compound & space group & case & theory & remark & result \\
\hline
KBr3(001) surface & P-1 & 7.0 Å slab & PBEsol & - & average nearest-neighbor distance 2.726 Å; slab thickness between the outermost nuclei 5.310 Å; minimum distance between any two atoms 2.537 Å \\
Mg6Pd2Zn & P-3m1 & Cd substitutional on Mg (next to 3 Mg, 3 Pd and 1 Zn), 1 in every 24 substituted & PBEsol & - & DOS near E_F (about ±0.4 eV) 0.300 states/eV per atom \\
HfTa2NbC4 & R3m & (11-20) surface, 4.8 Å film & LDA & - & work function φ 4.04 eV \\
NaLiPo & P4/nmm & Sb substituting for Po, 1 in 8 & r²SCAN & - & lattice parameter a 4.584 Å; c lattice constant 7.657 Å; average nearest-neighbor distance at the 9-coordinate dopant site 3.092 Å; change in cell volume per atom -0.956 % \\
Sc4Rh5In & P4/mmm & - & PET-OMAD-S+D3(BJ) (machine-learned potential) & - & wavenumber of the lowest-lying optical phonon at the Brillouin zone centre (negative if imaginary) 58.56 cm⁻¹ \\
GaBN2(11-20) surface & P3m1 & 7.2 Å slab & HSE06 & - & ionization potential (IP) 5.87 eV \\
V5Sn & Cmmm & (100) surface, 8.7 Å film & r2SCAN+D3(BJ) & - & calculated band-gap energy 0.00 eV \\
Ti3SiO8 & Cm & V substituting for Ti (5-fold site), 1 in 9 & r²SCAN & doubtful: the result may have an error that comes from the set-up or the analysis & largest local magnetic moment (spin contribution) 0.749 Bohr magnetons \\
Ag3GeTe4 & Pmn2_1 & - & PBEsol & - & atomic volume 29.9 A^3/atom \\
K2InBiBr6 & R3 & As substitutional on Bi, 1 in every 4 substituted & r²SCAN & - & lattice parameter a 8.010 Å; c lattice constant 20.63 Å; average nearest-neighbor distance at the 6-coordinate dopant site 2.693 Å; change in cell volume per atom -2.272 % \\
GdFe2B2 & I4/mmm & - & SevenNet-0 (machine-learned potential) & - & atomic volume 12.7 A^3/atom \\
Y2IrAuC & P4/mmm & Ni substitutional on Au, dopant: Ni, 25% & optB86b-vdW & - & DOS near E_F (about ±0.4 eV) 0.413 states/eV per atom \\